DFT results

CdSbP (space group C2) | r2SCAN+rVV10 | atomic volume 26 Å3/atom
ferroelectric LiNbO3 (space group R3c) | DFT (r2SCAN) | r2SCAN Boltzmann-transport lattice thermal conductivity κ_l along the best-conducting direction at 300 K 5.52 W/(m·K)
ZnCu2GeTeSe3 (space group Cm, #8) | DFT (r2SCAN) | atomic volume 23 Å3/atom
ordered AgIn0.5Ga0.5O2 (space group C2/m, #12), temperature: 300 | hybrid DFT (HSE06) | lattice part of the thermal conductivity parallel to c at 300 K (Boltzmann transport theory, HSE06 hybrid DFT) 10.65 W/(m·K)
CaGe4O9 (space group C2, #5) | DFT (r2SCAN) | r2SCAN Boltzmann-transport lattice thermal conductivity κ_l along the best-conducting direction at 300 K 7.72 W/(m·K)
Nb2Sr3O8 (space group R-3m, #166) | r2SCAN+rVV10 | net magnetic moment μ 0.0 μ_B/atom
Y6IrSe5 (space group C2/m) | DFT (r2SCAN) | formation energy -1.9 eV/atom
Cu2ZnSiTe4 (space group I-4) | r2SCAN+rVV10 | crystal density 5.80 g/cm³ | decomposition energy (negative if stable) 8 meV/atom | cohesive energy per atom 3.31 eV/atom; vs experiment: Cu2ZnSiTe4 (stannite, I-42m): density 5.77 g/cm³ (300 K, X-ray)
chalcopyrite silver aluminum diselenide | HSEsol | low-frequency dielectric constant 8
SiS2 (space group Fdd2), gap: HSE06, wavelength: 589, thickness: 500 | r2SCAN with independent particles and HSE06's gap | spread in the absorption edge across light polarizations 0.04 eV | α at λ = 589 nm 0.00 per μm | photovoltaic efficiency limit for an absorber thickness of 500 nm 0.0 % | independent-particle electronic dielectric constant 4.83 | Abbe number (ν_d) 23.1
Tb2CTe (space group P63/mmc), (10-10) surface | DFT (r2SCAN) | E_vac − E_F 3.9 eV
RbTlO2 (space group R-3m) | G0W0@r2SCAN | calculated minimum direct gap minus fundamental gap from G0W0, excluding exciton binding 0.12 eV
Zn3CaTe4 (space group I-42m, #121) | hybrid DFT (HSE06) | atomic volume 33 Å3/atom
AlTaO4 (space group C2/m) | r2SCAN0 | calculated E_g (direct) 7.31 eV | crystal density 6.51 g/cm³ | decomposition energy (negative if stable) 11 meV/atom; vs experiment: AlTaO4 (alumotantite, Pbcn): density 7.47 g/cm³
Mn3Co4Al (space group I4/mmm), (116) surface | DFT (r2SCAN) | surface energy σ 2.4 J/m^2
La3B2N3 (space group P2/m, #10) | DFT (r2SCAN) | κ-weighted median phonon MFP (r2SCAN, BTE, 300 K) 20.9 nm | four-phonon scattering fraction for heat-carrying modes at 300 K from the Boltzmann transport equation with r2SCAN 9.7 %
Y6N5F (space group C2/m, #12) | DFT (r2SCAN) | r2SCAN resistivity of a square wire of width 8 nm at 300 K, including any spin-orbit correction 37.3 μΩ cm | electron Drude lifetime τ_D at T = 300 K from r2SCAN, with spin–orbit correction if any 13.7 fs | phonon-limited resistivity at 77 K from the Ziman formula (r2SCAN, including any spin-orbit correction) 1.12 μΩ cm | Drude plasma frequency from r2SCAN, SOC-corrected where applicable 4.39 eV | relative temperature coefficient of the electron-phonon resistivity, d(ln ρ)/dT, at 300 K 0.455 % per K | r2SCAN electrical resistivity anisotropy ratio (max/min, including any SOC correction) 1.10
Na2ErCO7P (space group P21/m, #11) | PBE0, of the electrons alone, at long wavelengths | birefringence Δn 0.047 | index of refraction (n) 1.522
ordered Hf0.5Zr0.5S3 (space group Pm, #6) | r2SCAN+D4 | net magnetic moment μ 0.0 μ_B/atom
BeCdSn2P4 (space group I-4) | r2SCAN+rVV10 | formation energy -0.2 eV/atom
Ir3Pa (space group Pm-3m, #221) | DFT (r2SCAN) | crystal density 20.00 g/cm³ | decomposition energy (negative if stable) -222 meV/atom | cohesive energy per atom 7.83 eV/atom | D(E_F) 0.42 per eV per atom
NbCu2AgSe4 (space group P-42m, #111) | hybrid DFT (HSE06) | formation energy -0.6 eV/atom
SrHf3N4 (space group P63/mmc), wavelength: 633, thickness: 10 | DFT-PBEsol | CIELAB a* 36 | yellowness (b*) 40 | chroma 54 | solar absorption efficiency of a flat surface 40 % | luminous transmittance in daylight (10 nm film) 82 % | hyperbolic window width ΔE 0.08 eV
NiLa2Sb(1 0 1) surface (space group Pnma, #62) | DFT (r2SCAN) | surface energy σ 0.8 J/m^2